DFT results

1. CePd2Zn3 (#191): r2SCAN meta-GGA formation energy from the elements -0.59 eV per atom